According to GGA-PBE, Ta₅Al₂C₃ in R3̄m ((0001) biaxial strain, ε = -2%) has a unit cell dimension a of 3.038 Å, a c-axis lattice parameter of 50.54 Å, a density ρ of 12.27 g/cc, an average nearest-neighbor distance of 2.314 Å, a minimum first-shell coordination distance d_min of Ta of 2.168 Å and a maximum distance from Ta to its first-shell neighbors of 2.203 Å.
According to GGA-PBE, Mg2PCl in R3m has a unit cell dimension a of 4.251 Å, a c-axis lattice parameter of 19.95 Å, a density ρ of 1.836 g/cc, an average nearest-neighbor distance of 2.475 Å, a minimum first-shell coordination distance d_min of P of 2.385 Å and a maximum distance from P to its first-shell neighbors of 2.470 Å.